First-principles data

DFT (r2SCAN) predicts that Pb4SSe2Te (P4/mmm, tetragonal) has an a-axis length of 4.410 Å, a lattice parameter c of 12.44 Å, a crystal density of 7.868 g/cm³ and an average nearest-neighbour interatomic distance of 3.034 Å.